First-principles data

Calculations on an O vacancy near the interface of amorphous HfO2 on monolayer WS2 (5.2 Å into the amorphous HfO2 from interface 1, at a site bonded to 4 Hf) with HSE06+D3(BJ) (remark: one site in one model; this method missed its lab check) yield an isotropic hyperfine coupling constant A$_{iso}$ of the 177Hf nucleus with the most spin density, charge state +1 of 101.1 MHz. With HSE06, we obtain for an O vacancy near the o-Hf$_{0.5}$Zr$_{0.5}$O$_{2}$(100)/a-SiO$_{2}$ interface (site bonded to 2 Hf and 2 Zr, 3.0 Å on the orthorhombic Hf$_{0.5}$Zr$_{0.5}$O$_{2}$ side of interface 1) (remark: one site in one model; this method missed its lab check) an isotropic hyperfine coupling constant A$_{iso}$ of the 177Hf nucleus with the most spin density, charge state +1 of 123.8 MHz. With HSE06, we obtain for complex of one oxygen vacancy and 2 hydrogen atoms near the a-HfO$_{2}$/a-In$_{2}$O$_{3}$ interface (d$_{int}$ = 5.4 Å (in a-HfO$_{2}$, from interface #1)) (remark: one site in one model; this method missed its lab check) an isotropic hyperfine coupling constant A$_{iso}$ of the 177Hf nucleus with the most spin density, charge state +1 of 595.4 MHz. With HSE06+D3(BJ), we obtain for near-interface V_O, amorphous HfO$_{2}$ on 1L WSe$_{2}$ (2.0 Å deep in the a-HfO$_{2}$ layer measured from interface 2, bonded to 3 Hf) (remark: one site in one model; this method missed its lab check) an isotropic hyperfine coupling constant A$_{iso}$ of the 177Hf nucleus with the most spin density, charge state +1 of 150.9 MHz. Calculations on V_O near an interface of HfO$_{2}$/SiO$_{2}$/Si(110) (0.6 Å into the amorphous SiO2 from interface 2, the first interface of SiO2 with HfO2, at a site bonded to 2 Hf + 1 Si) with HSE06 (remark: one site in one model; this method missed its lab check) yield an isotropic hyperfine coupling constant A$_{iso}$ of the 177Hf nucleus with the most spin density, charge state +1 of 135.5 MHz. Calculations on near-interface V_O, amorphous HfO$_{2}$ on 1L MoS$_{2}$ (3.1 Å deep in the a-HfO$_{2}$ layer measured from interface 1, bonded to 3 Hf) with HSE06+D3(BJ) (remark: one site in one model; this method missed its lab check) yield an isotropic hyperfine coupling constant A$_{iso}$ of the 177Hf nucleus with the most spin density, charge state +1 of 266.5 MHz. Calculations on an O vacancy near the interface of orthorhombic Hf0.5Zr0.5O2(100) on amorphous Al2O3 (0.0 Å into the amorphous Al2O3 from interface 1, at a site bonded to 2 Al + 1 Hf + 1 Zr) with HSE06 (remark: one site in one model; this method missed its lab check) yield an isotropic hyperfine coupling constant A$_{iso}$ of the 177Hf nucleus with the most spin density, charge state +1 of 199.5 MHz.